First-principles data

| Formula | System | Theory | Remark | Result |
|---|---|---|---|---|
| a-SiO₂ (4.1 OH/nm²) | reaction Mo(CO)6 → Mo(CO)5* + CO at a full inhibitor layer of trimethoxy(phenyl)silane (bound by SiPh(OMe)3 + H* → SiC8H11O2* + CH4O; 2.1 per nm²), 1.45 nm² supercell, gas pressure 10 Pa | transition-state theory on ωB97M-V//r2SCAN+rVV10 | not checked against measurements; from a constrained structure, not a true saddle; one patch of a glass that a learned potential made; the slab has a lower form; with estimated vibrations | log10 of the site-normalised net rate (s⁻¹) at 150 °C, parallel reactions not considered -13.0; log10 of the site-normalised net rate (s⁻¹) at 250 °C, parallel reactions not considered -10.6; log10 of the site-normalised net rate (s⁻¹) at 350 °C, parallel reactions not considered -8.9 |
| a-Ta₂O₅ (4.7 OH/nm²) | reaction [C4H9S]* + Ru(EtCp)2 → EtCp* + [C4H9S]Ru(EtCp) (Ru(EtCp)2 = bis(ethylcyclopentadienyl)ruthenium) at a full inhibitor layer of butanethiol (bound by BuSH + OH* → C4H9S* + H2O; 3.1 per nm²), 1.27 nm² supercell, gas pressure 10 Pa | transition-state theory on HSE06-D3(BJ)//r2SCAN+rVV10 | not checked against measurements; from a constrained structure, not a true saddle; one patch of a glass that a learned potential made; the separated products may be too high; the slab has a lower form; with estimated vibrations | log10 of the site-normalised net rate (s⁻¹) at 150 °C, parallel reactions not considered -30.4; log10 of the site-normalised net rate (s⁻¹) at 250 °C, parallel reactions not considered -25.0; log10 of the site-normalised net rate (s⁻¹) at 350 °C, parallel reactions not considered -21.4 |
| amorphous MoO₃, OH coverage 4.1 nm⁻² (native MoOx model) | reaction O-H* + Ru(acac)3 → O-Ru(acac)2* + Hacac (Ru(acac)3 = tris(acetylacetonato)ruthenium), 1.46 nm² supercell, gas pressure 10 Pa | transition-state theory on optB88-vdW//r2SCAN+rVV10 | r2SCAN+rVV10 missed its lab check on sticking probabilities; an electron probably moves on adsorption; an upper limit; from a constrained structure, not a true saddle; one patch of a glass that a learned potential made; the adsorbed molecule is an ion; with estimated vibrations | log10 of the site-normalised net rate (s⁻¹) at 150 °C, parallel reactions not considered -0.4; log10 of the site-normalised net rate (s⁻¹) at 250 °C, parallel reactions not considered 1.7; log10 of the site-normalised net rate (s⁻¹) at 350 °C, parallel reactions not considered 2.5; log10 of the site-normalised net rate (s⁻¹) at 450 °C, parallel reactions not considered 1.5 |
| clean TiN(100) | reaction [C2H6N]* + Ru(EtCp)(dmpd) → dmpd* + [C2H6N]Ru(EtCp) (Ru(EtCp)(dmpd) = (2,4-dimethylpentadienyl)(ethylcyclopentadienyl)ruthenium) at a full inhibitor layer of bis(dimethylamino)dimethylsilane (bound by SiMe2(NMe2)2 → SiC4H12N* + C2H6N*; 1.1 per nm²), 1.78 nm² supercell, gas pressure 10 Pa | transition-state theory on r2SCAN+rVV10 | not checked against measurements; a higher saddle may lie on the way; a structure isn't fully relaxed; an upper limit; assumes that the by-product leaves freely; from a constrained structure, not a true saddle; its electronic state is in doubt; the final products' energy is unknown; the true top may be higher; with estimated vibrations | log10 of the site-normalised net rate (s⁻¹) at 150 °C, parallel reactions not considered -37.4; log10 of the site-normalised net rate (s⁻¹) at 250 °C, parallel reactions not considered -30.6; log10 of the site-normalised net rate (s⁻¹) at 350 °C, parallel reactions not considered -25.9 |
| β-Si3N4(0001) with 6.0 OH and 6.0 NH per nm² | reaction O-H* + HfCp2Me2 → O-Hf(C5H5)Me2* + CpH (HfCp2Me2 = bis(cyclopentadienyl)dimethylhafnium), 1.50 nm² cell, gas at 10 Pa | transition-state theory on HSE06-D3(BJ)//r2SCAN+rVV10 | r2SCAN+rVV10 missed its lab check on sticking probabilities; the slab has a lower form; with estimated vibrations | log10 of the site-normalised net rate (s⁻¹) at 150 °C, parallel reactions not considered -14.3; log10 of the site-normalised net rate (s⁻¹) at 250 °C, parallel reactions not considered -11.9; log10 of the site-normalised net rate (s⁻¹) at 350 °C, parallel reactions not considered -10.3; log10 of the site-normalised net rate (s⁻¹) at 450 °C, parallel reactions not considered -9.1 |
| clean (110) surface of molybdenum | reaction tBuCOOH → C5H9O* + O* + H* (in which further bonds part too; tBuCOOH = pivalic acid), 1.12 nm² supercell, gas pressure 10 Pa | transition-state theory on r2SCAN+rVV10 | this method missed its lab check on sticking probabilities; other bonds change too | log10 of the site-normalised net rate (s⁻¹) at 150 °C, parallel reactions not considered 4.4; log10 of the site-normalised net rate (s⁻¹) at 250 °C, parallel reactions not considered 4.4; log10 of the site-normalised net rate (s⁻¹) at 350 °C, parallel reactions not considered 4.3; log10 of the site-normalised net rate (s⁻¹) at 450 °C, parallel reactions not considered 4.3 |
| amorphous InGaZnO4 with 6.9 OH per nm² | reaction MoO2Cl2 → MoO2Cl* + Cl* at a full inhibitor layer of butanethiol (bound by BuSH + OH* → C4H9S* + H2O; 5.2 per nm²), 1.16 nm² cell, gas at 10 Pa | transition-state theory on optB88-vdW//r2SCAN+rVV10 | not checked against measurements; an unconfirmed saddle; one patch of a glass that a learned potential made; the product can fall back, so it assumes a further step that takes 1 s; the slab has a lower form; with estimated vibrations | log10 of the site-normalised net rate (s⁻¹) at 250 °C, parallel reactions not considered -14.3; log10 of the site-normalised net rate (s⁻¹) at 400 °C, parallel reactions not considered -14.0; log10 of the site-normalised net rate (s⁻¹) at 550 °C, parallel reactions not considered -13.8 |
| amorphous Al2O3 with 7.2 OH per nm² | reaction GeCl4 → GeCl3* + Cl*, 1.11 nm² cell, gas at 10 Pa | transition-state theory on optB88-vdW//r2SCAN+rVV10 | r2SCAN+rVV10 missed its lab check on sticking probabilities; a lower path may exist; a product has no bond to the surface, and might desorb; includes a surface proton's move; one patch of a glass that a learned potential made; the product can fall back, so it assumes a further step that takes 1 s; the saddle may be that of another motion; the slab has a lower form; with estimated vibrations | log10 of the site-normalised net rate (s⁻¹) at 150 °C, parallel reactions not considered -1.2; log10 of the site-normalised net rate (s⁻¹) at 250 °C, parallel reactions not considered -3.3; log10 of the site-normalised net rate (s⁻¹) at 350 °C, parallel reactions not considered -5.0; log10 of the site-normalised net rate (s⁻¹) at 450 °C, parallel reactions not considered -6.2 |